Simulation summary

one H2O molecule incorporated in a-InGaZnO4 (intact or as two OH groups), mean of void-adjacent sites by HSE (remark: a learned potential made the glass; not checked against measurements, and a related check on crystals missed) → E_2OH − E_molecule -0.33 eV
one added water molecule (whole or as two hydroxyls) in amorphous Ga-Zn oxide (Ga:Zn = 1:1), at a site beside a void where it rests at charge 0 as two hydroxyls, with O bonded to Zn at 2.10 Å, Zn at 2.16 Å, Ga at 2.16 Å, and O bonded to Ga at 1.88 Å, Zn at 2.17 Å, Zn at 2.44 Å by r²SCAN (remark: a learned potential made the glass; not checked against measurements, and a related check on crystals missed; one site in one model) → E_2OH − E_molecule -0.44 eV
one extra H2O molecule (intact or dissociated into two OH groups) in amorphous In-Ga-Zn-O (In:Ga:Zn = 3:2:1), at a site beside a void where it rests at charge 0 as two hydroxyls, with O bonded to Ga at 1.92 Å, In at 2.19 Å, In at 2.40 Å, and O bonded to In at 2.07 Å, In at 2.13 Å by HSE06 (relaxed in HSE06) (remark: a learned potential made the glass; not checked against measurements, and a related check on crystals missed; one site in one model) → E_2OH − E_molecule -0.54 eV
one extra H2O molecule (intact or dissociated into two OH groups) in amorphous In-Ga-Zn-O (In:Ga:Zn = 2:1:1), at a site beside a void where it rests at charge 0 as a whole molecule, with O bonded to Zn at 2.11 Å by HISS (remark: a learned potential made the glass; not checked against measurements, and a related check on crystals missed; one site in one model) → E_2OH − E_molecule -0.17 eV